With r2SCAN+rVV10, we obtain for BiBr₆KTl₂ (space group R3) a nearest-neighbour bond length d(Bi–Br) of 2.86 Å, a nearest-neighbour bond length d(K–Br) of 3.14 Å and a nearest-neighbour bond length d(Tl–Br) of 3.29 Å.

With r²SCAN, we obtain for CuN₂NiSr₂ (space group Pmmm) a nearest-neighbour bond length d(Ni–N) of 1.79 Å, a nearest-neighbour bond length d(Cu–N) of 1.87 Å and a nearest-neighbour bond length d(Sr–N) of 2.60 Å.

Calculations on Al₄La₃Pd₂ (space group C2/m) with r²SCAN yield a nearest-neighbour bond length d(Pd–Al) of 2.51 Å and a nearest-neighbour bond length d(La–Al) of 3.22 Å.

Calculations on F₄K₂ORu (space group Pbam) with r²SCAN yield a nearest-neighbour bond length d(Ru–O) of 1.83 Å, a nearest-neighbour bond length d(Ru–F) of 2.00 Å and a nearest-neighbour bond length d(K–F) of 2.71 Å.

Calculations on Ba3MgTa2O9 (space group P-3m1) with r²SCAN yield a nearest-neighbour bond length d(Ta–O) of 1.93 Å, a nearest-neighbour bond length d(Mg–O) of 2.12 Å and a nearest-neighbour bond length d(Ba–O) of 2.88 Å.

With r2SCAN+U, we obtain for Li₃O₈P₂V (space group P1̄) a nearest-neighbour bond length d(P–O) of 1.50 Å, a nearest-neighbour bond length d(Li–O) of 1.90 Å and a nearest-neighbour bond length d(V–O) of 1.97 Å.

Calculations on Ag₃As₁₁ (space group Cm) with r2SCAN+rVV10 yield a d_NN(As–As) of 2.43 Å and a nearest-neighbour bond length d(Ag–As) of 2.57 Å.

With r²SCAN, we obtain for Ag₃La₃Zn (space group C2/m) a nearest-neighbour bond length d(Ag–Zn) of 2.63 Å, a d_NN(Ag–Ag) of 2.85 Å, a nearest-neighbour bond length d(La–Ag) of 3.15 Å and a nearest-neighbour bond length d(La–Zn) of 3.18 Å.

Calculations on FeH₅Lu (space group Cmcm) with r²SCAN yield a nearest-neighbour bond length d(Fe–H) of 1.55 Å and a nearest-neighbour bond length d(Lu–H) of 2.17 Å.

Calculations on IrMgY₂ (space group P4/mmm) with r²SCAN yield a nearest-neighbour bond length d(Y–Ir) of 2.96 Å and a nearest-neighbour bond length d(Y–Mg) of 3.37 Å.

With r2SCAN+rVV10, we obtain for GaOCl (space group Pmmn) a nearest-neighbour bond length d(Ga–O) of 1.93 Å and a nearest-neighbour bond length d(Ga–Cl) of 2.34 Å.

Calculations on Rb2TlFeO4 (space group I-4) with r2SCAN+U yield a nearest-neighbour bond length d(Fe–O) of 1.88 Å, a nearest-neighbour bond length d(Tl–O) of 2.15 Å and a nearest-neighbour bond length d(Rb–O) of 2.80 Å.